First-principles data

2H-AlN, magnesium-zirconium pair (Mg$_{Al}$–Zr$_{Al}$), charge +1, spin 1/2, about Cs symmetry, nucleus: Mg with 4 N at 1.99 to 2.18 Å, part of the defect, 2.18 Å from the atom with the most spin; PBEsol on HSE06 geometries (remark: the isotropic part lacks core polarization); ²⁵Mg isotropic hyperfine coupling constant 3.76 MHz; axial component b of the ²⁵Mg hyperfine tensor (A$_∥$ = A$_{iso}$ + 2b) -1.42 MHz
MgO (Fm-3m), Ti on Mg's site next to a vacancy of Mg, charge +2, spin 1, about C2v symmetry, nucleus: Mg with 6 O at 2.06 to 2.13 Å, 2.13 Å from the atom with the most spin; PBEsol on HSE06 geometries (remark: HSE06, which gave the structure, may spread the hole too far; the isotropic part lacks core polarization); ²⁵Mg isotropic hyperfine coupling constant 1.73 MHz; axial component b of the ²⁵Mg hyperfine tensor (A$_∥$ = A$_{iso}$ + 2b) 0.08 MHz
wurtzite GaN, indium-magnesium pair (In$_{Ga}$–Mg$_{Ga}$), charge 0, spin 1/2, about C1 symmetry, nucleus: Mg with 4 N at 2.03 to 2.05 Å, part of the defect, 2.05 Å from the atom with the most spin; DFT-HSE06 (remark: may not be the lowest state of this charge; the cell is far too small for this state; sensitive to the k-mesh; the isotropic part lacks core polarization); ²⁵Mg isotropic hyperfine coupling constant 2.78 MHz; axial component b of the ²⁵Mg hyperfine tensor (A$_∥$ = A$_{iso}$ + 2b) -0.22 MHz
wurtzite ZnO (P6$_3$mc), silver-magnesium pair (Ag$_{Zn}$–Mg$_{Zn}$), charge 0, spin 1/2, about C1 symmetry, nucleus: Mg with 4 O at 1.92 to 1.96 Å, part of the defect, 3.37 Å from the atom with the most spin; r²SCAN on HSE06 geometries (remark: the isotropic part lacks core polarization); ²⁵Mg isotropic hyperfine coupling constant 0.60 MHz; axial component b of the ²⁵Mg hyperfine tensor (A$_∥$ = A$_{iso}$ + 2b) -0.11 MHz
cubic C (Fd-3m), magnesium-carbon pair (Mg$_{C}$–C$_{i}$), charge -1, spin 1/2, about Cs symmetry, nucleus: Mg with 11 C at 1.88 to 2.58 Å, part of the defect, 3.57 Å from the atom with the most spin; DD-PBE0 on HSE06 geometries (remark: the isotropic part lacks core polarization); ²⁵Mg isotropic hyperfine coupling constant -0.15 MHz; axial component b of the ²⁵Mg hyperfine tensor (A$_∥$ = A$_{iso}$ + 2b) 0.08 MHz
4H-SiC (P6$_3$mc), magnesium-magnesium pair (Mg$_{Si}$–Mg$_{Si}$), 4H polytype, charge 0, spin 2, on the hexagonal site of Si and the quasi-cubic site of Si, about C1 symmetry, nucleus: Mg with 4 C at 2.05 to 2.15 Å, part of the defect, 2.09 Å from the atom with the most spin; PBEsol on HSE06 geometries (remark: a state with opposed spins is lower; the ground state is unsure; the isotropic part lacks core polarization); ²⁵Mg isotropic hyperfine coupling constant 1.42 MHz; axial component b of the ²⁵Mg hyperfine tensor (A$_∥$ = A$_{iso}$ + 2b) -0.46 MHz
sapphire (Al$_2$O$_3$), magnesium-zinc pair (Mg$_{Al}$–Zn$_{Al}$), charge -1, spin 1/2, about C1 symmetry, nucleus: Mg with 6 O at 1.93 to 2.09 Å, part of the defect, 1.98 Å from the atom with the most spin; DFT-HSE06 (remark: HSE06, which gave the structure, may spread the hole too far; the isotropic part lacks core polarization); ²⁵Mg isotropic hyperfine coupling constant 2.24 MHz; axial component b of the ²⁵Mg hyperfine tensor (A$_∥$ = A$_{iso}$ + 2b) -0.39 MHz
3C-GaP, magnesium-zinc pair (Mg$_{Ga}$–Zn$_{Ga}$), charge -1, spin 1/2, about Cs symmetry, nucleus: Mg with 4 P at 2.45 to 2.52 Å, part of the defect, 2.52 Å from the atom with the most spin; PBEsol on HSE06 geometries (remark: probably depends on the cell's size; the isotropic part lacks core polarization); ²⁵Mg isotropic hyperfine coupling constant 0.14 MHz; axial component b of the ²⁵Mg hyperfine tensor (A$_∥$ = A$_{iso}$ + 2b) -0.83 MHz
c-BN, magnesium-magnesium pair (Mg$_{B}$–Mg$_{B}$), charge -1, spin 1/2, about C2v symmetry, nucleus: Mg with 4 N at 1.82 to 1.86 Å, part of the defect, 1.86 Å from the atom with the most spin, mean of 2 alike; DFT-HSE06 (remark: the isotropic part lacks core polarization); ²⁵Mg isotropic hyperfine coupling constant 5.89 MHz; axial component b of the ²⁵Mg hyperfine tensor (A$_∥$ = A$_{iso}$ + 2b) -2.10 MHz
alpha-quartz SiO2 (P3221), Mg on Si's site next to Mg on Si's site, charge -1, spin 1/2, about C1 symmetry, nucleus: Mg with 4 O at 1.83 to 2.25 Å, part of the defect, 2.25 Å from the atom with the most spin; r²SCAN on HSE06 geometries (remark: the isotropic part lacks core polarization); ²⁵Mg isotropic hyperfine coupling constant 1.73 MHz; axial component b of the ²⁵Mg hyperfine tensor (A$_∥$ = A$_{iso}$ + 2b) -0.25 MHz
monoclinic ZrO2 (P21/c), Mg on Zr's site next to Ta on Zr's site, charge 0, spin 1/2, about C1 symmetry, nucleus: Mg with 6 O at 2.08 to 2.24 Å, part of the defect, 2.18 Å from the atom with the most spin; DFT-HSE06 (remark: this charge is never the stable one; the isotropic part lacks core polarization); ²⁵Mg isotropic hyperfine coupling constant 2.12 MHz; axial component b of the ²⁵Mg hyperfine tensor (A$_∥$ = A$_{iso}$ + 2b) -0.26 MHz
bixbyite In2O3 (Ia-3), Hf on In's site next to Mg on In's site, charge +1, spin 1/2, on the In site with 6 O at a mean 2.18 Å and the In site with 6 O at a mean 2.19 Å, about C1 symmetry, nucleus: Mg with 6 O at 2.12 to 2.20 Å, part of the defect, 2.18 Å from the atom with the most spin; DFT-HSE06 (remark: the isotropic part lacks core polarization); ²⁵Mg isotropic hyperfine coupling constant 2.02 MHz; axial component b of the ²⁵Mg hyperfine tensor (A$_∥$ = A$_{iso}$ + 2b) -0.23 MHz
ordered Hf$_{0.5}$Zr$_{0.5}$O$_2$ (Pc), magnesium-nitrogen pair (Mg$_{Hf}$–N$_{O}$), polar orthorhombic phase, Hf and Zr in alternate (001) planes, charge +2, spin 1/2, on the O site with 2 Hf and 1 Zr at a mean 2.11 Å, about C1 symmetry, nucleus: Mg with 6 O at 1.93 to 2.33 Å and 1 N at 2.30 Å, part of the defect, 2.3 Å from the atom with the most spin; DFT-HSE06 (remark: the isotropic part lacks core polarization); ²⁵Mg isotropic hyperfine coupling constant 1.66 MHz; axial component b of the ²⁵Mg hyperfine tensor (A$_∥$ = A$_{iso}$ + 2b) 0.18 MHz